First-principles data

GGA-PBEsol predicts that Sc2Co2RuIr in C2/m has an energy of mixing from Sc2Ru3Ir and Sc2Co3Ir in the R-3m structure of -3.006 meV/atom, a Poisson's ratio (Hill average) of 0.339, a longitudinal speed of sound in a polycrystal of 5.503 km/s, a transverse speed of sound in a polycrystal of 2.717 km/s and an elastic Debye temperature of 372.7 K.